Task: estimate the r²SCAN result for the In2GaPSb2 (100) surface in #119 (10.9 Å thin film).
Answer: mean distance to the closest neighbouring atom 2.612 angstrom, separation of the film's two opposite outermost atomic planes 9.570 angstrom and shortest nearest-neighbor distance 2.519 angstrom